Relaxed structures from a DFT study of an ordered monolayer of the carboxylic acid C12H24O2 (R-COOH → RCOO* + ½ H2, R = undecyl) on bare Ta(110)

They can include metastable forms, forms that only their symmetry keeps from distorting, and reference structures, such as a clean host or a free molecule. Many lattices were held, and may come from another functional. Learned potentials proposed many of the starting structures, and made any amorphous part.

A slab (24 C, 46 H, 4 O and 28 Ta atoms), relaxed in rev-vdW-DF2 with the first 14 atoms held:
102
Lattice="0 8.0679 0 -6.6556 2.6893 0 0 0 42" pbc="T T F"
Ta -1.902 1.345 1
Ta -5.705 4.034 1
Ta -2.852 4.034 1
Ta 0 4.034 1
Ta -3.803 6.723 1
Ta -0.951 6.723 1
Ta -4.754 9.412 1
Ta 0 0 3.329
Ta -3.803 2.689 3.329
Ta -0.951 2.689 3.329
Ta -4.754 5.379 3.329
Ta -1.902 5.379 3.329
Ta -5.705 8.068 3.329
Ta -2.852 8.068 3.329
Ta -1.897 1.347 5.641
Ta 0 4.04 5.648
Ta -3.79 6.707 5.618
Ta -0.955 6.711 5.637
Ta -4.762 9.429 5.643
Ta -5.709 4.044 5.697
Ta -2.856 4.038 5.661
Ta -3.886 2.731 7.883
Ta -4.662 5.432 7.908
Ta -2.86 8.053 7.899
Ta -0.943 2.718 8.045
Ta -1.896 5.35 7.981
Ta -5.684 8.103 7.95
Ta -0.028 8.066 7.979
O -2.573 1.799 9.239
O -5.993 6.373 9.324
O -0.537 5.62 9.576
O -0.425 1.158 9.66
C -0.632 4.221 9.774
C -1.74 8.727 9.75
H -4.073 9.239 10.858
H -2.672 5.212 11.03
H -3.102 3.51 11.179
C -0.963 3.892 11.212
H -4.136 7.514 11.214
C -2.119 8.364 11.177
H -0.766 2.825 11.395
H -1.711 7.358 11.384
C -3.621 8.454 11.49
C -2.406 4.278 11.565
H -1.571 0.996 11.84
H -0.255 4.465 11.841
H -5.539 10.144 12.452
H -4.318 5.813 12.705
H -6.056 8.521 12.902
C -3.906 8.821 12.95
H -4.779 4.15 13.064
C -2.639 4.506 13.058
C -5.336 9.318 13.165
H -3.208 1.558 13.255
C -4.072 4.951 13.356
H -1.936 5.284 13.415
H -2.394 3.592 13.635
H -3.691 7.968 13.62
H -0.494 0.464 14.075
H -5.872 6.772 14.378
H -1.109 6.931 14.485
C -5.609 9.792 14.591
H -6.468 5.16 14.771
C -4.31 5.347 14.813
C -0.353 7.686 14.778
H -4.855 2.482 14.875
C -5.709 5.913 15.057
H -3.555 6.102 15.11
H -5.463 8.951 15.294
H -4.134 4.478 15.477
H -2.166 1.532 15.677
H -0.832 5.117 16.01
H -2.792 7.991 16.03
C -0.644 8.154 16.205
H -1.457 3.523 16.423
C -2.047 8.74 16.365
H -6.546 3.526 16.51
C -5.955 6.362 16.498
C -0.692 4.27 16.708
H -5.187 7.106 16.785
H -0.518 7.305 16.902
H -5.81 5.507 17.188
H -3.884 2.577 17.268
H -4.524 9.023 17.513
H -2.525 6.139 17.623
C -2.388 1.105 17.791
C -3.798 1.684 17.917
H -1.649 1.851 18.141
H -3.106 4.533 18.051
C -0.956 4.744 18.137
C -2.366 5.305 18.332
H -0.212 5.515 18.417
H -2.288 8.307 18.47
H -0.795 3.904 18.841
C -4.185 2.042 19.35
H -5.192 2.488 19.399
H -3.477 2.764 19.788
C -2.636 5.779 19.759
H -3.654 6.186 19.865
H -4.184 9.214 19.993
H -1.925 6.567 20.057
H -2.528 4.951 20.479

A slab (24 C, 46 H, 4 O and 28 Ta atoms), relaxed in rev-vdW-DF2 with the first 14 atoms held:
102
Lattice="0 8.0679 0 -6.6556 2.6893 0 0 0 42" pbc="T T F"
Ta -1.902 1.345 1
Ta -5.705 4.034 1
Ta -2.852 4.034 1
Ta 0 4.034 1
Ta -3.803 6.723 1
Ta -0.951 6.723 1
Ta -4.754 9.412 1
Ta 0 0 3.329
Ta -3.803 2.689 3.329
Ta -0.951 2.689 3.329
Ta -4.754 5.379 3.329
Ta -1.902 5.379 3.329
Ta -5.705 8.068 3.329
Ta -2.852 8.068 3.329
Ta -1.897 1.354 5.621
Ta -5.715 4.041 5.649
Ta -2.867 4.026 5.638
Ta 0 4.048 5.648
Ta -4.751 9.416 5.638
Ta -3.807 6.704 5.67
Ta -0.948 6.724 5.683
Ta -3.859 2.691 7.913
Ta -4.723 5.344 7.925
Ta -5.656 8.135 7.941
Ta -6.624 2.738 8.025
Ta -0.955 2.689 7.992
Ta -1.932 5.301 7.953
Ta -2.867 8.031 7.979
O -2.465 1.892 9.341
O -5.977 6.337 9.305
O -0.547 5.56 9.52
C -0.619 4.17 9.725
O -1.197 8.115 9.699
C -2.414 8.675 9.993
H -5.027 8.559 10.886
H -3.066 3.927 10.964
H -4.426 2.127 11.133
C -0.923 3.821 11.165
H -0.884 2.726 11.292
H -2.296 5.466 11.339
C -2.933 8.641 11.4
C -4.367 9.164 11.533
C -2.275 4.388 11.585
H -2.876 7.59 11.735
H -0.111 4.249 11.789
H -2.25 1.151 12.056
H -0.352 6.464 12.442
H -6.329 2.687 12.705
H -4.753 4.228 12.738
H -4.055 5.822 13.009
C -4.9 9.145 12.966
C -2.619 4.211 13.06
C -6.315 9.717 13.095
H -2.573 3.141 13.342
H -4.89 8.104 13.349
C -4.011 4.769 13.356
H -4.218 9.712 13.627
H -1.863 4.722 13.688
H -2.293 7.023 14.114
H -1.596 8.629 14.331
H -6.558 4.668 14.455
C -0.167 7.014 14.539
H -5.891 6.29 14.627
C -1.569 7.594 14.726
C -4.428 4.713 14.822
H -0.151 5.973 14.919
C -5.835 5.264 15.044
H -4.373 3.669 15.188
H -6.112 10.26 15.18
H -3.703 5.283 15.433
H -4.161 7.582 15.775
H -3.474 9.198 15.933
H -1.75 2.562 16.137
H -1.062 4.184 16.202
C -2.034 7.605 16.184
C -3.44 8.179 16.366
C -6.274 5.297 16.508
H -2.001 6.573 16.586
C -1.021 3.188 16.687
H -1.318 8.186 16.795
H -6.235 4.274 16.931
H -5.548 5.892 17.094
H -6.024 8.241 17.394
H -5.318 9.849 17.526
H -2.906 4.877 17.738
H -3.594 3.256 17.795
C -3.905 8.239 17.821
C -5.303 8.84 17.98
C -1.461 3.325 18.144
C -2.862 3.92 18.291
H -3.892 7.221 18.258
H -3.182 8.831 18.415
H -1.424 2.334 18.639
H -0.736 3.961 18.686
C -5.759 8.926 19.435
H -0.128 6.635 19.516
C -3.274 4.157 19.743
H -4.297 4.561 19.813
H -5.744 7.933 19.915
H -5.096 9.584 20.02
H -2.596 4.875 20.233
H -3.242 3.222 20.326

A slab (24 C, 46 H, 4 O and 28 Ta atoms), relaxed in rev-vdW-DF2 with the first 14 atoms held:
102
Lattice="0 8.0679 0 -6.6556 2.6893 0 0 0 42" pbc="T T F"
Ta -1.902 1.345 1
Ta -5.705 4.034 1
Ta -2.852 4.034 1
Ta 0 4.034 1
Ta -3.803 6.723 1
Ta -0.951 6.723 1
Ta -4.754 9.412 1
Ta 0 0 3.329
Ta -3.803 2.689 3.329
Ta -0.951 2.689 3.329
Ta -4.754 5.379 3.329
Ta -1.902 5.379 3.329
Ta -5.705 8.068 3.329
Ta -2.852 8.068 3.329
Ta -0.008 4.046 5.636
Ta -3.821 6.685 5.61
Ta -4.738 9.427 5.609
Ta -1.897 1.351 5.678
Ta -5.708 4.038 5.703
Ta -2.866 4.002 5.659
Ta -0.934 6.738 5.662
Ta -1.917 5.342 7.921
Ta -4.72 5.352 7.945
Ta -2.872 7.958 7.871
Ta -5.638 8.157 7.877
Ta -3.784 2.603 8.013
Ta -6.639 2.756 8.041
Ta -0.913 2.796 8.028
O -5.955 6.504 9.332
O -0.477 5.807 9.419
O -1.546 8.362 9.506
O -2.389 2.445 9.616
C -0.577 4.419 9.721
C -2.674 1.097 9.806
H -2.99 4.552 10.819
H -5.301 9.43 10.763
C -0.896 4.204 11.182
H -3.482 7.792 11.228
C -3.257 8.871 11.174
H -4.304 2.694 11.351
H -0.93 3.123 11.396
H -2.114 5.969 11.405
C -2.219 4.878 11.544
C -4.511 9.685 11.495
H -0.062 4.634 11.772
H -2.464 1.009 11.925
H -0.477 7.073 12.415
H -4.803 4.827 12.471
H -6.297 3.161 12.925
C -5.049 9.456 12.908
C -2.71 4.591 12.959
H -4.015 6.311 13.001
H -2.769 3.496 13.121
H -5.164 8.369 13.089
C -6.395 10.148 13.145
C -4.078 5.225 13.209
H -1.98 4.97 13.7
H -4.31 9.808 13.654
H -0.054 2.517 14.119
H -2.38 7.441 14.086
H -1.622 0.905 14.529
C -4.612 5.019 14.623
H -5.941 6.724 14.585
C -0.277 7.274 14.566
H -4.657 3.936 14.849
C -5.989 5.646 14.837
H -0.325 6.192 14.799
C -1.657 7.896 14.79
H -3.896 5.448 15.35
H -6.213 10.39 15.291
H -1.969 2.951 15.749
H -4.284 7.867 15.725
H -1.209 4.492 16.144
H -3.549 9.415 16.148
C -2.181 7.739 16.22
C -6.526 5.491 16.26
C -1.252 3.427 16.446
C -3.572 8.343 16.427
H -6.564 4.417 16.526
H -2.205 6.664 16.482
H -1.467 8.203 16.929
H -5.813 5.951 16.971
H -6.197 8.347 17.336
H -3.885 3.474 17.361
H -3.118 5.027 17.689
H -5.46 9.891 17.762
C -1.789 3.338 17.874
C -4.104 8.208 17.855
C -3.168 3.978 18.036
C -5.493 8.822 18.043
H -4.138 7.137 18.136
H -1.834 2.277 18.187
H -1.076 3.827 18.564
H -3.394 8.681 18.561
C -3.692 3.944 19.47
H -4.699 4.386 19.544
C -6.024 8.685 19.47
H -0.383 6.415 19.567
H -3.751 2.91 19.847
H -6.066 7.627 19.778
H -3.027 4.506 20.146
H -5.374 9.21 20.188
